Calculated properties

When a neutral missing silicon atom in Cr3Si (space group Pm-3n, no. 223) (32-atom supercell, Si-rich conditions) is calculated with PW91 (remark: doubtful: it includes the strain energy of another functional's geometry), the E_f is 3.7 eV.
When a neutral Pt vacancy in Pt (space group Fm-3m) (27-atom cell, from the pure elements) is calculated with GFN1-xTB (tight binding), the E_f is -0.3 eV. As measured, Pt (fcc, Fm-3m) has a vacancy formation energy of 1.32 eV.
We ran DFT (PBE) on neutral hydrogen at an interstitial site in SnHfSe4 (space group P-3m1, no. 164) (24-atom supercell, elemental reference states) (remark: doubtful: it includes the strain energy of another functional's geometry) and found that its E_f is 0.8 eV.
We ran DFT-LDA on a neutral missing selenium atom (site 4 of 6) in Sn2Ge2SSe3 (space group Pm, no. 6) (32-atom supercell, elemental reference states) (remark: doubtful: it includes the strain energy of another functional's geometry) and found that its E_f is 2.3 eV.
When neutral lithium at an interstitial site in α-B (48-atom supercell, elemental reference states) is calculated with SevenNet-l3i5+D3(BJ) (machine-learned potential), the E_f is -1.5 eV.
We ran r2SCAN meta-GGA on a neutral Ge vacancy in HfGeO4 (space group C2/c) (24-atom cell, from the pure elements) and found that its E_f is 11.0 eV.
When neutral phosphorus on the molybdenum site in NiMoP2 (space group P-3m1, no. 164) ((0001) biaxial strain ε = +0.8% (indexed on the ordered crystal's axes), 36 atoms per cell, elemental reference states) is calculated with DFT (PBEsol), the E_f is 2.8 eV.
We ran SevenNet-0 (machine-learned potential) on a neutral missing hafnium atom in SnHf3Se8 (space group P-3m1, no. 164) (36-atom supercell, elemental reference states) (remark: doubtful: it includes the strain energy of another functional's geometry) and found that its E_f is 5.6 eV.
We ran r2SCAN meta-GGA on a neutral missing arsenic atom in Ga3AsSb2 (space group I-4m2, no. 119) (30-atom supercell, elemental reference states) and found that its E_f is 3.6 eV.
When neutral tellurium on the arsenic site in a sheet of As2Te3 (30-atom supercell, Te-rich conditions) is calculated with DFT (PBEsol) (remark: doubtful: it relaxed to a cell whose proportions differ from the given one's by over 8%), the E_f is 0.8 eV.
When a neutral missing silicon atom (site 3 of 3) in Sn2Ge3Si3 (space group P1, no. 1) (32-atom supercell, elemental reference states) is calculated with PET-OMat-S (machine-learned potential), the E_f is 1.7 eV.
When a neutral missing silicon atom (next to 1 Nb, 5 Pt and 2 Si) in Pt2NbSi3 (space group Pmc2_1, no. 26) (24-atom supercell, elemental reference states) is calculated with PET-OMat-S (machine-learned potential), the E_f is 2.2 eV.
We ran DFT (PBEsol) on a neutral S vacancy (site 2 of 2) in LiGaS2 (space group Pna21) (32-atom cell, from the pure elements) and found that its E_f is 2.7 eV.
We ran DFT (PBE) on a neutral missing germanium atom (8-fold site) in MoGeSi (space group Pmn2_1, no. 31) (24-atom supercell, elemental reference states) and found that its E_f is 2.7 eV.
We ran DFT (PBEsol) on a neutral missing oxygen atom (4-fold site) in TiZr2HfO8 (space group I-42m, no. 121) (24-atom supercell, elemental reference states) and found that its E_f is 5.7 eV.
We ran BLYP on a neutral Se vacancy (site 2 of 2) in a sheet of Hf3S4Se2 (27-atom cell, from the pure elements) (remark: doubtful: it includes the strain energy of another functional's geometry) and found that its E_f is 2.9 eV.
When a neutral missing sulfur atom (site 1 of 6) in SnNbHfS6 (space group P3m1, no. 156) (36-atom supercell, elemental reference states) is calculated with PBE+D3(BJ), the E_f is 1.8 eV.
When a neutral Al vacancy in MgAl2 (space group P-3m1) (27-atom cell, Al-rich) is calculated with MACE-MPA-0 (machine-learned potential), the E_f is 0.7 eV.
We ran DFT (PBE) on a neutral missing lanthanum atom in Pt2LaSi (space group R-3m, no. 166) (32-atom supercell, elemental reference states) (remark: doubtful: it includes the strain energy of another functional's geometry) and found that its E_f is 4.4 eV.
We ran SevenNet-0 (machine-learned potential) on a neutral missing selenium atom in InCuSSe (space group Pmm2, no. 25) (32-atom supercell, elemental reference states) and found that its E_f is 1.7 eV.
We ran DFT-LDA on a neutral missing tellurium atom (3-fold site) in GeSb2Se2Te2 (space group R3m, no. 160) (28-atom supercell, elemental reference states) (remark: doubtful: it includes the strain energy of another functional's geometry) and found that its E_f is 1.7 eV.
We ran DFT (PBE) on a neutral Ca vacancy in CaCo2As2 (space group I4/mmm) (25-atom cell, from the pure elements) and found that its E_f is 2.7 eV.
We ran DFT (PBEsol) on a neutral H interstitial in CsCl-type LiHg (space group Pm-3m) (32-atom cell, Hg-rich) and found that its E_f is 0.4 eV.
When neutral interstitial tellurium in 2H-MoTe2 (24-atom supercell, Te-rich conditions) is calculated with r2SCAN+rVV10 (remark: doubtful: the cells may differ in a second way, such as a distortion that only some of them made, so their differences needn't come from the stated change), the E_f is 2.7 eV.
We ran DFT-LDA on a neutral missing zinc atom (site 1 of 4) in Zn4Si3GeN8 (space group P1, no. 1) (32-atom supercell, elemental reference states) (remark: doubtful: it includes the strain energy of another functional's geometry) and found that its E_f is 5.8 eV.
When a neutral Sb-on-Cd antisite in KCdSb (space group P4/nmm) (24-atom cell, from the pure elements) is calculated with r2SCAN meta-GGA, the E_f is 1.7 eV.
We ran DFT (PBEsol) on a neutral missing oxygen atom (next to 1 Ge and 2 Si) in GeSiO4 (space group P-42_1m, no. 113) (24-atom supercell, elemental reference states) and found that its E_f is 5.1 eV.
When a neutral missing silicon atom (site 1 of 6) in Pt4MoTaSi6 (space group Pm, no. 6) (24-atom supercell, elemental reference states) is calculated with PET-OMAD-S (machine-learned potential), the E_f is 2.7 eV.
We ran PET-MAD-S 1.6 (machine-learned potential) on neutral germanium on the silicon site (next to 3 Ge, 2 Si and 5 W) in W2GeSi3 (space group Amm2, no. 38) (36-atom supercell, elemental reference states) and found that its E_f is 0.7 eV.
When neutral selenium on the sulfur site in MoNbSSe3 (space group P3m1, no. 156) (24-atom supercell, elemental reference states) is calculated with DFT-LDA (remark: doubtful: it includes the strain energy of another functional's geometry), the E_f is 0.8 eV.
When a neutral missing iron atom in FeKSe2 (space group C2, no. 5) (32-atom supercell, elemental reference states) is calculated with r2SCAN meta-GGA, the E_f is 3.2 eV.
We ran DFT (PBEsol) on neutral tellurium on the selenium site (next to 4 Cd) in Hg2Cd3Se2Te3 (space group Cm, no. 8) (30-atom supercell, elemental reference states) and found that its E_f is 0.3 eV.